Calculated properties

Crystal  Space group  System  Method  Result
ZrNbSe4  P2/m  sheet, 1 layer  v2-sregTM  calculated VBM–CBM gap 0.00 eV
rhombohedral CoNi2Zn  R-3m  -  HSE06 hybrid DFT  D(E) averaged from about 0.2 eV below to about 0.2 eV above EF 0.492 states/eV per atom; spin polarisation near the Fermi level -54.21 %; largest single-site spin moment (m_max) 2.090 μB